DFT results

Compound & Symmetry & Theory & Remark & Formation energy [eV/atom] \\
\hline
Ta2VGeSi5 & C2 & DFT-PBEsol & - & -0.51 \\
WSn2 & I4/mcm & DFT-HSE06 & - & 0.23 \\
CdHg$_2$Te$_3$ & I$\bar{4}$m2 & r2SCAN+D3(BJ) & - & -0.29 \\
AgAuS$_2$ & C2/m & DFT-r2SCAN & - & -0.14 \\
HgMg$_2$Te$_4$Zn & P$\bar{4}$m2 & DFT-HSE06 & doubtful: it includes the strain energy of another functional's geometry & -0.73 \\
Al$_2$OTi$_6$ & P$\bar{3}$m1 & r2SCAN+D3(BJ) & - & -0.95 \\
CdPb$_4$Te$_5$ & I4/m & DFT-HSE06 & - & -0.45 \\
Nb3Ru4Al & Cmmm & AM05 & doubtful: it includes the strain energy of another functional's geometry & -0.34 \\
GeTiV & P4/nmm & DFT-HSE06 & doubtful: it includes the strain energy of another functional's geometry & -0.69 \\
Ag$_3$CuS$_2$ & R$\bar{3}$m & PET-OMat-S (machine-learned potential) & - & -0.08 \\
BeCd$_2$Te$_3$ & Cmc2$_1$ & r2SCAN+D3(BJ)-ATM & - & -0.49 \\
Lu$_2$S$_7$Si$_2$ & C2/m & N12 & doubtful: it includes the strain energy of another functional's geometry & -1.06 \\
Ge$_3$LaMg$_4$ & P4/mmm & DFT-HSE06 & doubtful: it includes the strain energy of another functional's geometry & -0.47 \\
Zn3WN4 & I-42m & DFT-r2SCAN & - & -0.41 \\
Al$_2$In$_3$Sb$_5$ & Cm & PET-MAD-S 1.6+D3(BJ) (machine-learned potential) & - & -0.21 \\
Cu₃BS₄ & I-42m & DFT-HSE06 & - & -0.31 \\
Ag$_4$Pt$_5$ & I4/mmm & DFT-r2SCAN & - & 0.00 \\
Ag$_2$LaSi$_2$ & P4/mmm & LAK & - & -0.31 \\
BaCa2Zn & P4/mmm & vdW-DF-cx & - & -0.09 \\
MoCu3 & P4/mmm & PET-OMAD-S (machine-learned potential) & - & 0.12 \\
Ag$_2$PbTe$_4$Zn & I$\bar{4}$ & rev-vdW-DF2 & doubtful: it includes the strain energy of another functional's geometry & -0.10 \\
magnesium germanium diarsenide & Pna2$_1$ & r2SCAN+D3(BJ) & - & -0.34 \\
SeTe$_3$W$_2$ & Cm & DFT (LDA) & doubtful: it includes the strain energy of another functional's geometry & -0.20 \\
Cd$_3$Hg$_2$MgTe$_6$ & P3m1 & r2SCAN+D3(BJ)-ATM+SOC & - & -0.50 \\